Calculations on HfO2 (hafnium oxide) (space group P4_2/nmc) (-3% biaxial (001) strain at constant perpendicular cell length) with PBEsol yield a wavenumber of the lowest-lying optical phonon at the Brillouin zone centre (negative if imaginary) of 120.3 cm⁻¹ and an average high-frequency dielectric constant of 5.162. Measurements on unstrained HfO2 (phase not stated) find an electronic permittivity of 4 (refractive index squared). Calculations on InGaSSe (space group R3m) (-1.5% [11-20] uniaxial strain) with PBE+D3(BJ) yield a wavenumber of the lowest-lying optical phonon at the Brillouin zone centre (negative if imaginary) of 47.42 cm⁻¹. Calculations on zinc-blende GaSb (space group F-43m) (-1.5% uniaxial strain along [111]) with PBEsol yield a wavenumber of the lowest-lying optical phonon at the Brillouin zone centre (negative if imaginary) of 222.4 cm⁻¹. With PBE, we obtain for HfTaC2 (space group P4/mmm) (under 20 GPa) a wavenumber of the lowest-lying optical phonon at the Brillouin zone centre (negative if imaginary) of 172.1 cm⁻¹. Calculations on Sr2NbTiO6 (space group P4/mmm) with MACE-MPA-0 (machine-learned potential) yield a wavenumber of the lowest-lying optical phonon at the Brillouin zone centre (negative if imaginary) of 72.71 cm⁻¹. With PET-OMat-S (machine-learned potential), we obtain for IrNi3Ge2Si2 (space group Pm) a wavenumber of the lowest-lying optical phonon at the Brillouin zone centre (negative if imaginary) of 102.7 cm⁻¹. Calculations on wurtzite boron nitride (+0.8% (10-10) biaxial strain) with PBEsol yield a wavenumber of the lowest-lying optical phonon at the Brillouin zone centre (negative if imaginary) of 466.2 cm⁻¹ and an average high-frequency dielectric constant of 4.661. In experiments on unstrained BN (cubic), the electronic permittivity is 4.5 (polycrystal, 298 K, hot-pressed compact of crystallites, infrared reflectivity oscillator analysis). With PBEsol+D3, we obtain for Cd2SSe (space group P-4m2) (+2% uniaxial strain along [100]) a wavenumber of the lowest-lying optical phonon at the Brillouin zone centre (negative if imaginary) of 41.81 cm⁻¹.